Al₄Fe₂NiPd (P4/mmm) by r²SCAN+rVV10 -> density 6.33 g/cm³, cohesive energy 4.77 eV/atom, states at Fermi level 0.30 per eV per atom